Relaxed structures from a DFT study of the ligand transfer F* + HI → I* + HF, which hands I to a top Al atom (originally bonded to 6 F) on α-AlF3(01-12) at its sixfold site

They can include metastable forms and reference structures, such as a clean host or a free molecule. Learned potentials proposed many of the starting structures, and made any amorphous part.

A slab (Al48F144HI), relaxed in r2SCAN+rVV10 with the first 56 atoms held:
194
Lattice="13.872 0 0 0.5614 13.8607 0 0 0 25" pbc="T T F"
F 6.68 0.451 6
F 13.616 0.451 6.001
F 3.353 3.916 6
F 10.285 3.914 6.001
F 6.958 7.379 6.001
F 13.898 7.383 6
F 3.633 10.847 6
F 10.57 10.849 6.001
F 1.965 0.369 7.363
F 8.901 0.369 7.363
F 3.991 1.794 7.396
F 10.927 1.794 7.397
F 5.574 3.834 7.363
F 12.509 3.834 7.362
F 0.663 5.26 7.395
F 7.6 5.259 7.396
F 2.246 7.3 7.363
F 9.181 7.299 7.362
F 4.272 8.725 7.396
F 11.207 8.725 7.395
F 5.854 10.765 7.363
F 12.791 10.765 7.363
F 0.944 12.19 7.396
F 7.88 12.19 7.396
Al 0.153 0.141 7.579
Al 7.089 0.141 7.579
Al 3.762 3.606 7.579
Al 10.697 3.606 7.58
Al 0.434 7.072 7.579
Al 7.37 7.071 7.579
Al 4.042 10.536 7.579
Al 10.978 10.537 7.579
Al 3.605 0.18 7.966
Al 10.541 0.18 7.967
Al 0.277 3.646 7.966
Al 7.214 3.645 7.967
Al 3.886 7.111 7.966
Al 10.822 7.111 7.965
Al 0.559 10.576 7.966
Al 7.494 10.576 7.966
F 6.93 1.913 8.076
F 13.866 1.913 8.076
F 2.002 3.298 8.083
F 8.938 3.297 8.086
F 3.603 5.378 8.076
F 10.539 5.378 8.075
F 5.611 6.763 8.085
F 12.546 6.763 8.082
F 7.211 8.843 8.075
F 14.147 8.843 8.077
F 2.283 10.227 8.084
F 9.219 10.228 8.083
F 3.883 12.308 8.076
F 10.819 12.308 8.077
F 5.891 13.693 8.084
F 12.827 13.693 8.084
F 4.142 3.338 9.418
F 0.814 6.804 9.421
F 7.747 6.807 9.424
F 4.421 10.271 9.423
F 11.357 10.266 9.418
F 1.094 13.731 9.424
F 8.03 13.733 9.422
F 11.057 3.355 9.458
F 3.292 0.603 9.616
F 10.226 0.601 9.615
F 6.922 4.073 9.618
F 13.842 4.069 9.614
F 3.571 7.538 9.614
F 10.507 7.519 9.617
F 7.18 11.001 9.614
F 14.116 11.003 9.615
F 5.459 0.599 10.88
F 12.395 0.589 10.88
F 0.681 2.009 10.876
F 7.608 2.015 10.881
F 2.134 4.065 10.87
F 4.276 5.485 10.877
F 11.21 5.472 10.939
F 5.734 7.533 10.876
F 12.672 7.524 10.865
F 0.948 8.948 10.876
F 7.881 8.949 10.881
F 2.41 10.996 10.877
F 9.344 10.995 10.875
F 4.557 12.413 10.882
F 11.494 12.405 10.873
F 9.076 4.064 10.95
Al 0.276 0.276 11.14
Al 7.212 0.277 11.138
Al 3.883 3.744 11.134
Al 0.55 7.205 11.136
Al 7.486 7.208 11.141
Al 4.161 10.674 11.14
Al 11.097 10.668 11.132
Al 10.828 3.731 11.216
Al 3.744 0.282 11.35
Al 10.68 0.271 11.343
Al 0.424 3.741 11.347
Al 4.022 7.212 11.35
Al 0.697 10.675 11.348
Al 7.631 10.676 11.349
Al 7.353 3.747 11.355
Al 10.959 7.207 11.351
F 3.494 2.044 11.612
F 10.433 2.017 11.632
F 5.596 3.419 11.595
F 12.558 3.394 11.608
F 7.094 5.513 11.614
F 14.042 5.505 11.612
F 2.269 6.89 11.61
F 9.202 6.894 11.616
F 3.772 8.976 11.614
F 10.707 8.975 11.601
F 5.877 10.354 11.613
F 12.815 10.351 11.61
F 7.382 12.439 11.613
F 14.321 12.438 11.617
F 2.552 13.814 11.617
F 9.489 13.806 11.613
F 6.912 0.739 12.877
F 13.83 0.745 12.882
F 3.585 4.21 12.869
F 7.172 7.679 12.876
F 14.114 7.685 12.867
F 3.855 11.139 12.878
F 10.789 11.132 12.869
F 10.596 4.116 12.976
F 4.136 0.007 13.068
F 0.832 3.454 13.059
F 7.695 3.468 13.071
F 4.41 6.943 13.069
F 11.364 6.977 13.061
F 1.091 10.406 13.067
F 8.016 10.402 13.07
F 11.63 13.833 13.068
F 0.957 5.616 14.345
F 2.122 0.643 14.41
F 4.285 2.142 14.402
F 5.724 4.113 14.434
F 12.706 4.096 14.415
F 7.869 5.62 14.421
F 2.397 7.577 14.423
F 9.327 7.604 14.403
F 4.543 9.078 14.415
F 11.503 9.072 14.415
F 6.006 11.033 14.435
F 12.946 11.034 14.405
F 1.221 12.548 14.41
F 8.157 12.535 14.401
Al 0.381 0.426 14.528
Al 7.303 0.41 14.526
F 9.057 0.618 14.467
F 11.203 2.076 14.468
Al 3.989 3.881 14.518
Al 0.655 7.345 14.513
Al 7.589 7.353 14.523
Al 4.262 10.814 14.527
Al 11.205 10.794 14.512
Al 10.964 3.848 14.722
Al 3.884 0.402 14.906
Al 10.827 0.354 14.88
Al 0.577 3.878 14.89
Al 7.486 3.863 14.906
Al 4.159 7.329 14.914
Al 11.095 7.331 14.893
Al 0.836 10.795 14.906
Al 7.774 10.791 14.911
F 9.244 3.52 15.025
F 10.75 5.576 15.049
F 5.679 0.073 15.096
F 12.624 0.082 15.118
F 7.163 2.049 15.133
F 2.37 3.537 15.073
F 3.846 5.528 15.123
F 5.959 7.029 15.096
F 12.907 7.011 15.095
F 0.523 8.996 15.122
F 7.453 8.998 15.138
F 2.634 10.492 15.1
F 9.577 10.475 15.084
F 11.076 12.435 15.125
F 4.129 12.462 15.127
F 0.256 2.067 15.151
F 10.514 0.642 16.538
F 3.594 0.825 16.487
F 7.215 4.262 16.498
F 0.394 4.374 16.47
F 3.87 7.745 16.496
F 10.813 7.735 16.483
F 0.539 11.225 16.485
F 7.513 11.226 16.494
H 10.812 1.959 17.213
I 11.334 3.535 17.495

A slab (Al48F144HI), relaxed in r2SCAN+rVV10 with the first 56 atoms held:
194
Lattice="13.872 0 0 0.5614 13.8607 0 0 0 25" pbc="T T F"
F 6.68 0.451 6
F 13.616 0.451 6.001
F 3.353 3.916 6
F 10.285 3.914 6.001
F 6.958 7.379 6.001
F 13.898 7.383 6
F 3.633 10.847 6
F 10.57 10.849 6.001
F 1.965 0.369 7.363
F 8.901 0.369 7.363
F 3.991 1.794 7.396
F 10.927 1.794 7.397
F 5.574 3.834 7.363
F 12.509 3.834 7.362
F 0.663 5.26 7.395
F 7.6 5.259 7.396
F 2.246 7.3 7.363
F 9.181 7.299 7.362
F 4.272 8.725 7.396
F 11.207 8.725 7.395
F 5.854 10.765 7.363
F 12.791 10.765 7.363
F 0.944 12.19 7.396
F 7.88 12.19 7.396
Al 0.153 0.141 7.579
Al 7.089 0.141 7.579
Al 3.762 3.606 7.579
Al 10.697 3.606 7.58
Al 0.434 7.072 7.579
Al 7.37 7.071 7.579
Al 4.042 10.536 7.579
Al 10.978 10.537 7.579
Al 3.605 0.18 7.966
Al 10.541 0.18 7.967
Al 0.277 3.646 7.966
Al 7.214 3.645 7.967
Al 3.886 7.111 7.966
Al 10.822 7.111 7.965
Al 0.559 10.576 7.966
Al 7.494 10.576 7.966
F 6.93 1.913 8.076
F 13.866 1.913 8.076
F 2.002 3.298 8.083
F 8.938 3.297 8.086
F 3.603 5.378 8.076
F 10.539 5.378 8.075
F 5.611 6.763 8.085
F 12.546 6.763 8.082
F 7.211 8.843 8.075
F 14.147 8.843 8.077
F 2.283 10.227 8.084
F 9.219 10.228 8.083
F 3.883 12.308 8.076
F 10.819 12.308 8.077
F 5.891 13.693 8.084
F 12.827 13.693 8.084
F 4.138 3.34 9.424
F 11.076 3.337 9.419
F 0.814 6.801 9.422
F 7.747 6.805 9.422
F 4.425 10.27 9.421
F 1.096 13.733 9.421
F 8.027 13.736 9.424
F 11.343 10.284 9.451
F 3.291 0.605 9.615
F 10.225 0.591 9.616
F 6.897 4.068 9.615
F 13.836 4.07 9.615
F 3.571 7.535 9.615
F 10.508 7.531 9.613
F 7.199 10.999 9.619
F 14.123 11.002 9.614
F 5.454 0.601 10.876
F 12.394 0.594 10.865
F 0.667 2.016 10.88
F 7.599 2.017 10.885
F 2.128 4.063 10.878
F 9.061 4.064 10.875
F 4.274 5.482 10.882
F 11.212 5.475 10.87
F 5.736 7.528 10.875
F 12.677 7.522 10.872
F 0.961 8.942 10.877
F 7.887 8.946 10.887
F 2.418 10.997 10.872
F 9.354 10.994 10.937
F 4.558 12.414 10.882
F 11.492 12.404 10.928
Al 0.271 0.275 11.136
Al 7.207 0.277 11.142
Al 3.879 3.743 11.14
Al 10.815 3.74 11.133
Al 0.554 7.207 11.138
Al 7.49 7.207 11.138
Al 4.166 10.673 11.137
Al 11.108 10.663 11.203
Al 3.742 0.282 11.35
Al 10.679 0.278 11.349
Al 0.414 3.744 11.35
Al 4.023 7.212 11.349
Al 10.962 7.202 11.346
Al 0.705 10.672 11.344
Al 7.349 3.746 11.351
Al 7.636 10.676 11.36
F 3.492 2.045 11.615
F 10.426 2.045 11.599
F 5.595 3.423 11.613
F 12.533 3.42 11.61
F 7.099 5.508 11.613
F 14.039 5.508 11.615
F 2.27 6.885 11.614
F 9.206 6.877 11.608
F 3.775 8.975 11.613
F 10.714 8.952 11.623
F 12.838 10.331 11.611
F 5.879 10.351 11.606
F 7.377 12.441 11.616
F 14.325 12.436 11.615
F 2.55 13.819 11.611
F 9.483 13.822 11.615
F 6.889 0.74 12.878
F 13.834 0.743 12.871
F 3.573 4.209 12.878
F 10.505 4.201 12.869
F 7.172 7.669 12.872
F 14.115 7.675 12.877
F 3.868 11.139 12.878
F 10.854 11.065 12.953
F 4.13 0.012 13.07
F 11.086 0.052 13.058
F 0.805 3.472 13.069
F 7.734 3.473 13.072
F 4.408 6.938 13.07
F 11.363 6.903 13.059
F 1.127 10.399 13.059
F 7.986 10.406 13.083
F 2.115 0.648 14.414
F 9.043 0.67 14.396
F 4.26 2.148 14.416
F 11.212 2.15 14.419
F 5.722 4.102 14.429
F 12.661 4.104 14.41
F 0.932 5.611 14.407
F 7.874 5.605 14.416
F 2.394 7.563 14.427
F 9.332 7.558 14.375
F 11.503 9.028 14.396
F 4.546 9.074 14.401
F 12.991 11.046 14.382
F 1.24 12.546 14.411
F 8.149 12.546 14.444
Al 0.372 0.422 14.519
Al 7.308 0.421 14.525
Al 3.979 3.885 14.527
Al 10.917 3.879 14.517
Al 0.648 7.348 14.526
Al 7.591 7.342 14.517
Al 4.268 10.812 14.528
F 6.008 11.029 14.475
Al 11.252 10.777 14.677
Al 3.877 0.402 14.91
Al 10.81 0.405 14.89
Al 0.549 3.867 14.908
Al 7.489 3.861 14.916
Al 4.163 7.33 14.909
Al 11.093 7.316 14.888
Al 0.853 10.798 14.879
Al 7.782 10.785 14.924
F 11.033 12.503 15.031
F 5.676 0.099 15.098
F 12.622 0.087 15.097
F 0.243 2.066 15.128
F 7.171 2.065 15.139
F 2.35 3.563 15.099
F 9.289 3.551 15.09
F 3.851 5.531 15.134
F 10.788 5.518 15.117
F 5.961 7.015 15.089
F 12.9 7.019 15.12
F 0.533 9 15.128
F 7.463 8.976 15.142
F 2.643 10.485 15.104
F 9.553 10.455 15.066
F 4.127 12.462 15.123
F 3.58 0.811 16.494
F 10.525 0.804 16.481
F 0.257 4.288 16.49
F 7.207 4.281 16.499
F 10.734 7.68 16.477
F 3.882 7.758 16.491
F 0.574 11.221 16.48
F 7.537 11.173 16.526
I 11.849 10.53 17.482
H 10.365 9.948 17.791

A slab (Al48F144HI), relaxed in r2SCAN+rVV10 with the first 56 atoms held:
194
Lattice="13.872 0 0 0.5614 13.8607 0 0 0 25" pbc="T T F"
F 6.68 0.451 6
F 13.616 0.451 6.001
F 3.353 3.916 6
F 10.285 3.914 6.001
F 6.958 7.379 6.001
F 13.898 7.383 6
F 3.633 10.847 6
F 10.57 10.849 6.001
F 1.965 0.369 7.363
F 8.901 0.369 7.363
F 3.991 1.794 7.396
F 10.927 1.794 7.397
F 5.574 3.834 7.363
F 12.509 3.834 7.362
F 0.663 5.26 7.395
F 7.6 5.259 7.396
F 2.246 7.3 7.363
F 9.181 7.299 7.362
F 4.272 8.725 7.396
F 11.207 8.725 7.395
F 5.854 10.765 7.363
F 12.791 10.765 7.363
F 0.944 12.19 7.396
F 7.88 12.19 7.396
Al 0.153 0.141 7.579
Al 7.089 0.141 7.579
Al 3.762 3.606 7.579
Al 10.697 3.606 7.58
Al 0.434 7.072 7.579
Al 7.37 7.071 7.579
Al 4.042 10.536 7.579
Al 10.978 10.537 7.579
Al 3.605 0.18 7.966
Al 10.541 0.18 7.967
Al 0.277 3.646 7.966
Al 7.214 3.645 7.967
Al 3.886 7.111 7.966
Al 10.822 7.111 7.965
Al 0.559 10.576 7.966
Al 7.494 10.576 7.966
F 6.93 1.913 8.076
F 13.866 1.913 8.076
F 2.002 3.298 8.083
F 8.938 3.297 8.086
F 3.603 5.378 8.076
F 10.539 5.378 8.075
F 5.611 6.763 8.085
F 12.546 6.763 8.082
F 7.211 8.843 8.075
F 14.147 8.843 8.077
F 2.283 10.227 8.084
F 9.219 10.228 8.083
F 3.883 12.308 8.076
F 10.819 12.308 8.077
F 5.891 13.693 8.084
F 12.827 13.693 8.084
F 4.138 3.34 9.424
F 11.077 3.336 9.418
F 0.813 6.802 9.423
F 7.747 6.805 9.421
F 4.424 10.269 9.419
F 1.097 13.732 9.421
F 8.027 13.737 9.424
F 11.34 10.287 9.458
F 3.29 0.607 9.614
F 10.226 0.587 9.617
F 6.897 4.068 9.615
F 13.837 4.071 9.615
F 3.57 7.535 9.615
F 10.511 7.53 9.615
F 7.203 11.001 9.619
F 14.12 11.004 9.612
F 5.453 0.602 10.875
F 12.394 0.593 10.864
F 0.667 2.016 10.88
F 7.599 2.017 10.884
F 2.128 4.064 10.878
F 9.062 4.064 10.873
F 4.273 5.482 10.881
F 11.213 5.474 10.872
F 5.736 7.528 10.874
F 12.678 7.522 10.877
F 0.963 8.942 10.876
F 7.887 8.946 10.883
F 2.415 10.996 10.868
F 4.556 12.415 10.878
F 11.494 12.403 10.939
F 9.358 10.997 10.951
Al 0.27 0.275 11.134
Al 7.206 0.277 11.142
Al 3.88 3.744 11.141
Al 10.815 3.739 11.132
Al 0.554 7.207 11.14
Al 7.49 7.207 11.138
Al 4.165 10.674 11.133
Al 11.109 10.661 11.217
Al 3.742 0.283 11.348
Al 0.414 3.745 11.349
Al 4.023 7.212 11.349
Al 10.962 7.201 11.349
Al 0.704 10.672 11.338
Al 10.678 0.277 11.351
Al 7.35 3.746 11.351
Al 7.636 10.677 11.358
F 3.491 2.046 11.616
F 10.426 2.044 11.597
F 5.595 3.423 11.612
F 12.534 3.419 11.608
F 7.098 5.508 11.611
F 14.04 5.509 11.619
F 2.27 6.886 11.615
F 9.205 6.875 11.607
F 3.774 8.976 11.612
F 10.714 8.95 11.627
F 12.843 10.327 11.614
F 5.877 10.352 11.601
F 7.374 12.442 11.614
F 14.327 12.434 11.616
F 2.55 13.819 11.61
F 9.483 13.822 11.617
F 6.887 0.742 12.877
F 13.832 0.741 12.87
F 3.572 4.21 12.878
F 10.504 4.195 12.867
F 7.171 7.667 12.87
F 14.119 7.683 12.882
F 3.858 11.143 12.869
F 10.884 11.053 12.975
F 4.129 0.013 13.07
F 11.088 0.056 13.06
F 0.807 3.471 13.068
F 7.734 3.474 13.071
F 4.405 6.937 13.069
F 11.364 6.902 13.062
F 1.115 10.398 13.06
F 7.985 10.403 13.076
F 2.113 0.644 14.408
F 9.042 0.677 14.398
F 4.259 2.15 14.421
F 11.216 2.147 14.424
F 5.721 4.106 14.424
F 12.663 4.101 14.403
F 0.935 5.614 14.403
F 7.876 5.605 14.416
F 2.395 7.569 14.431
F 9.33 7.562 14.37
F 11.503 9.023 14.412
F 4.558 9.076 14.387
F 6.009 11.044 14.43
F 1.237 12.542 14.416
F 8.15 12.549 14.437
Al 0.371 0.425 14.517
Al 7.306 0.423 14.525
Al 3.98 3.888 14.529
Al 10.917 3.874 14.515
Al 0.649 7.349 14.53
Al 7.592 7.343 14.517
Al 4.279 10.813 14.513
F 13.001 11.042 14.468
Al 11.238 10.767 14.722
Al 3.877 0.401 14.908
Al 10.807 0.403 14.892
Al 0.549 3.868 14.903
Al 7.489 3.862 14.915
Al 4.169 7.333 14.907
Al 11.089 7.312 14.893
Al 0.874 10.792 14.868
Al 7.77 10.788 14.913
F 11.026 12.506 15.025
F 5.673 0.098 15.098
F 12.626 0.083 15.102
F 0.243 2.066 15.127
F 7.166 2.067 15.135
F 9.289 3.547 15.089
F 2.35 3.564 15.096
F 3.849 5.535 15.137
F 10.79 5.512 15.11
F 5.962 7.01 15.086
F 12.903 7.023 15.123
F 0.542 9.005 15.149
F 7.447 8.979 15.132
F 2.654 10.473 15.083
F 9.528 10.45 15.053
F 4.126 12.457 15.12
F 3.569 0.805 16.491
F 10.527 0.799 16.484
F 0.257 4.288 16.485
F 7.202 4.28 16.497
F 10.719 7.645 16.482
F 3.894 7.781 16.485
F 0.712 11.236 16.511
F 7.484 11.182 16.505
H 13.235 11.017 17.215
I 11.66 10.515 17.499

A slab (Al48F143I), relaxed in r2SCAN+rVV10 with the first 56 atoms held:
192
Lattice="13.872 0 0 0.5614 13.8607 0 0 0 25" pbc="T T F"
F 6.68 0.451 6
F 13.616 0.451 6.001
F 3.353 3.916 6
F 10.285 3.914 6.001
F 6.958 7.379 6.001
F 13.898 7.383 6
F 3.633 10.847 6
F 10.57 10.849 6.001
F 1.965 0.369 7.363
F 8.901 0.369 7.363
F 3.991 1.794 7.396
F 10.927 1.794 7.397
F 5.574 3.834 7.363
F 12.509 3.834 7.362
F 0.663 5.26 7.395
F 7.6 5.259 7.396
F 2.246 7.3 7.363
F 9.181 7.299 7.362
F 4.272 8.725 7.396
F 11.207 8.725 7.395
F 5.854 10.765 7.363
F 12.791 10.765 7.363
F 0.944 12.19 7.396
F 7.88 12.19 7.396
Al 0.153 0.141 7.579
Al 7.089 0.141 7.579
Al 3.762 3.606 7.579
Al 10.697 3.606 7.58
Al 0.434 7.072 7.579
Al 7.37 7.071 7.579
Al 4.042 10.536 7.579
Al 10.978 10.537 7.579
Al 3.605 0.18 7.966
Al 10.541 0.18 7.967
Al 0.277 3.646 7.966
Al 7.214 3.645 7.967
Al 3.886 7.111 7.966
Al 10.822 7.111 7.965
Al 0.559 10.576 7.966
Al 7.494 10.576 7.966
F 6.93 1.913 8.076
F 13.866 1.913 8.076
F 2.002 3.298 8.083
F 8.938 3.297 8.086
F 3.603 5.378 8.076
F 10.539 5.378 8.075
F 5.611 6.763 8.085
F 12.546 6.763 8.082
F 7.211 8.843 8.075
F 14.147 8.843 8.077
F 2.283 10.227 8.084
F 9.219 10.228 8.083
F 3.883 12.308 8.076
F 10.819 12.308 8.077
F 5.891 13.693 8.084
F 12.827 13.693 8.084
F 4.138 3.339 9.424
F 11.075 3.341 9.426
F 0.811 6.805 9.424
F 7.748 6.806 9.424
F 4.42 10.269 9.424
F 11.357 10.267 9.423
F 1.094 13.734 9.423
F 8.028 13.735 9.424
F 3.295 0.602 9.616
F 10.23 0.604 9.615
F 6.904 4.069 9.616
F 13.84 4.067 9.616
F 3.575 7.534 9.616
F 10.511 7.533 9.616
F 7.184 10.997 9.616
F 14.12 10.998 9.617
F 5.459 0.597 10.881
F 12.396 0.596 10.878
F 0.671 2.014 10.883
F 7.604 2.014 10.884
F 2.13 4.061 10.882
F 9.068 4.062 10.887
F 4.276 5.48 10.883
F 11.214 5.48 10.883
F 5.739 7.528 10.88
F 12.675 7.527 10.881
F 0.949 8.945 10.887
F 7.886 8.946 10.884
F 2.412 10.992 10.882
F 9.347 10.992 10.88
F 4.559 12.409 10.883
F 11.494 12.408 10.876
Al 0.276 0.275 11.14
Al 7.21 0.275 11.143
Al 3.882 3.74 11.142
Al 10.82 3.741 11.147
Al 0.554 7.205 11.142
Al 7.49 7.206 11.142
Al 4.164 10.67 11.143
Al 11.099 10.67 11.14
Al 10.681 0.277 11.347
Al 3.747 0.278 11.352
Al 0.418 3.742 11.355
Al 7.352 3.744 11.351
Al 4.026 7.209 11.353
Al 10.961 7.208 11.353
Al 0.698 10.674 11.354
Al 7.634 10.674 11.354
F 3.495 2.041 11.615
F 10.432 2.039 11.614
F 5.598 3.42 11.609
F 12.538 3.416 11.611
F 7.102 5.508 11.613
F 14.04 5.506 11.615
F 2.272 6.884 11.611
F 9.207 6.885 11.612
F 3.776 8.972 11.616
F 10.712 8.972 11.614
F 5.881 10.349 11.613
F 12.816 10.351 11.612
F 7.384 12.437 11.615
F 14.321 12.438 11.615
F 2.554 13.813 11.61
F 9.489 13.813 11.608
F 6.907 0.734 12.882
F 13.844 0.739 12.877
F 3.575 4.204 12.878
F 10.53 4.209 12.884
F 7.185 7.673 12.879
F 14.121 7.665 12.88
F 3.858 11.135 12.88
F 10.794 11.136 12.877
F 4.14 0.003 13.069
F 0.801 3.469 13.076
F 7.735 3.471 13.067
F 4.417 6.935 13.071
F 11.349 6.935 13.072
F 1.086 10.405 13.074
F 8.025 10.405 13.073
F 11.635 13.848 13.061
F 11.192 2.126 14.345
F 2.126 0.628 14.407
F 9.066 0.627 14.39
F 4.271 2.139 14.406
F 5.726 4.095 14.416
F 0.934 5.6 14.419
F 7.865 5.608 14.404
F 2.4 7.553 14.416
F 9.336 7.555 14.425
F 4.545 9.07 14.411
F 11.482 9.07 14.406
F 6.01 11.024 14.423
F 12.944 11.026 14.424
F 1.222 12.535 14.425
F 8.161 12.538 14.419
Al 0.386 0.411 14.524
Al 7.315 0.413 14.536
Al 3.986 3.876 14.527
Al 10.922 3.87 14.542
F 12.665 4.073 14.45
Al 0.658 7.338 14.529
Al 7.592 7.344 14.529
Al 4.267 10.807 14.53
Al 11.203 10.805 14.526
Al 3.888 0.395 14.912
Al 10.821 0.402 14.899
Al 0.561 3.853 14.928
Al 7.488 3.863 14.91
Al 4.164 7.324 14.915
Al 11.101 7.322 14.917
Al 0.838 10.786 14.92
Al 7.775 10.792 14.919
F 5.686 0.089 15.101
F 12.616 0.086 15.072
F 0.258 2.049 15.141
F 7.19 2.06 15.126
F 2.361 3.547 15.097
F 9.282 3.564 15.068
F 3.859 5.522 15.131
F 10.8 5.522 15.137
F 5.964 7.025 15.101
F 12.901 7.019 15.098
F 0.535 8.986 15.129
F 7.472 8.991 15.132
F 2.638 10.485 15.102
F 9.578 10.49 15.101
F 4.142 12.455 15.131
F 11.076 12.463 15.124
F 3.589 0.822 16.489
F 0.287 4.274 16.51
F 7.2 4.284 16.49
F 3.868 7.747 16.493
F 10.817 7.756 16.494
F 0.538 11.2 16.5
F 7.483 11.212 16.498
I 10.411 1.11 17.317

A slab (Al48F144HI), relaxed in r2SCAN+rVV10 with the first 56 atoms held:
194
Lattice="13.872 0 0 0.5614 13.8607 0 0 0 25" pbc="T T F"
F 6.68 0.451 6
F 13.616 0.451 6.001
F 3.353 3.916 6
F 10.285 3.914 6.001
F 6.958 7.379 6.001
F 13.898 7.383 6
F 3.633 10.847 6
F 10.57 10.849 6.001
F 1.965 0.369 7.363
F 8.901 0.369 7.363
F 3.991 1.794 7.396
F 10.927 1.794 7.397
F 5.574 3.834 7.363
F 12.509 3.834 7.362
F 0.663 5.26 7.395
F 7.6 5.259 7.396
F 2.246 7.3 7.363
F 9.181 7.299 7.362
F 4.272 8.725 7.396
F 11.207 8.725 7.395
F 5.854 10.765 7.363
F 12.791 10.765 7.363
F 0.944 12.19 7.396
F 7.88 12.19 7.396
Al 0.153 0.141 7.579
Al 7.089 0.141 7.579
Al 3.762 3.606 7.579
Al 10.697 3.606 7.58
Al 0.434 7.072 7.579
Al 7.37 7.071 7.579
Al 4.042 10.536 7.579
Al 10.978 10.537 7.579
Al 3.605 0.18 7.966
Al 10.541 0.18 7.967
Al 0.277 3.646 7.966
Al 7.214 3.645 7.967
Al 3.886 7.111 7.966
Al 10.822 7.111 7.965
Al 0.559 10.576 7.966
Al 7.494 10.576 7.966
F 6.93 1.913 8.076
F 13.866 1.913 8.076
F 2.002 3.298 8.083
F 8.938 3.297 8.086
F 3.603 5.378 8.076
F 10.539 5.378 8.075
F 5.611 6.763 8.085
F 12.546 6.763 8.082
F 7.211 8.843 8.075
F 14.147 8.843 8.077
F 2.283 10.227 8.084
F 9.219 10.228 8.083
F 3.883 12.308 8.076
F 10.819 12.308 8.077
F 5.891 13.693 8.084
F 12.827 13.693 8.084
F 4.139 3.341 9.424
F 11.074 3.344 9.427
F 0.809 6.799 9.423
F 7.749 6.807 9.424
F 4.424 10.263 9.42
F 11.356 10.264 9.42
F 8.029 13.734 9.421
F 1.077 13.75 9.454
F 3.3 0.603 9.615
F 10.242 0.612 9.613
F 6.902 4.072 9.615
F 13.843 4.057 9.621
F 3.572 7.534 9.616
F 10.51 7.536 9.615
F 7.184 10.998 9.616
F 14.109 11.003 9.608
F 5.463 0.599 10.871
F 12.402 0.598 10.933
F 0.672 2.012 10.928
F 7.604 2.018 10.881
F 2.129 4.062 10.882
F 9.065 4.069 10.886
F 4.274 5.481 10.885
F 11.21 5.484 10.881
F 5.737 7.53 10.876
F 12.674 7.53 10.886
F 0.945 8.938 10.857
F 7.887 8.948 10.882
F 2.411 10.981 10.875
F 9.35 10.995 10.883
F 4.57 12.403 10.871
F 11.495 12.409 10.866
Al 7.209 0.278 11.139
Al 3.879 3.737 11.142
Al 10.817 3.744 11.147
Al 0.553 7.203 11.141
Al 7.489 7.208 11.141
Al 4.168 10.67 11.133
Al 11.101 10.673 11.132
Al 0.283 0.272 11.21
Al 10.68 0.282 11.343
Al 4.025 7.209 11.35
Al 0.695 10.665 11.324
Al 3.752 0.274 11.351
Al 0.417 3.741 11.365
Al 7.351 3.747 11.351
Al 10.959 7.21 11.351
Al 7.636 10.677 11.351
F 3.499 2.038 11.616
F 10.423 2.046 11.611
F 5.597 3.423 11.609
F 12.533 3.426 11.617
F 7.1 5.512 11.614
F 14.037 5.511 11.616
F 2.27 6.89 11.615
F 9.205 6.89 11.614
F 3.778 8.973 11.615
F 10.709 8.975 11.613
F 5.883 10.346 11.615
F 12.816 10.343 11.605
F 7.383 12.437 11.615
F 14.322 12.413 11.62
F 2.574 13.789 11.608
F 9.485 13.813 11.592
F 6.911 0.738 12.878
F 3.575 4.208 12.877
F 10.521 4.22 12.884
F 7.177 7.678 12.877
F 14.123 7.683 12.887
F 3.855 11.135 12.87
F 10.82 11.14 12.876
F 0.038 0.697 12.955
F 1.063 10.309 13.041
F 0.805 3.504 13.085
F 7.733 3.474 13.068
F 4.418 6.947 13.071
F 11.35 6.935 13.071
F 8.038 10.405 13.069
F 4.737 13.85 13.059
F 11.586 13.844 13.052
F 1.213 12.455 14.233
F 2.169 0.618 14.364
F 9.058 0.647 14.404
F 4.286 2.145 14.395
F 11.183 2.137 14.35
F 5.725 4.109 14.422
F 0.939 5.621 14.441
F 7.864 5.615 14.399
F 2.4 7.59 14.401
F 9.331 7.564 14.42
F 4.567 9.08 14.424
F 11.481 9.073 14.375
F 6.026 11.041 14.397
F 8.177 12.541 14.413
Al 7.313 0.419 14.533
Al 3.984 3.877 14.525
Al 10.922 3.88 14.538
F 12.659 4.094 14.454
Al 7.587 7.349 14.526
Al 0.664 7.353 14.536
Al 4.29 10.816 14.511
Al 11.191 10.801 14.526
F 12.953 10.999 14.548
Al 0.437 0.357 14.686
Al 0.877 10.78 14.813
Al 3.89 0.402 14.9
Al 10.818 0.402 14.878
Al 0.558 3.845 14.933
Al 7.486 3.869 14.911
Al 4.163 7.327 14.91
Al 11.097 7.33 14.906
Al 7.78 10.798 14.91
F 12.571 0.042 14.985
F 5.691 0.079 15.095
F 0.25 2.067 15.124
F 7.181 2.067 15.128
F 2.366 3.551 15.105
F 9.283 3.576 15.075
F 3.851 5.532 15.117
F 10.799 5.537 15.139
F 5.961 7.028 15.11
F 12.905 7.059 15.105
F 7.463 8.997 15.129
F 2.649 10.474 15.072
F 9.574 10.471 15.103
F 4.144 12.445 15.138
F 11.05 12.453 15.112
F 0.558 9.021 15.19
F 0.727 11.404 16.449
F 1.301 13.649 16.412
F 3.626 0.824 16.484
F 0.288 4.29 16.511
F 7.206 4.299 16.491
F 3.846 7.752 16.486
F 10.819 7.79 16.48
F 7.48 11.216 16.489
H 1.041 12.636 16.548
I 10.442 1.06 17.321
